As substituting for Si at the (111) twin boundary in MnP-type NiSi, most stable site, one solute atom per 1.14 nm²
functional: DFT-r2SCAN
solute-to-nearest-Ni distance for the As solute: 2.34 angstrom
solute-to-nearest-Si distance for the As solute: 2.67 angstrom
volume of the Voronoi polyhedron around the As solute: 13.2 Å3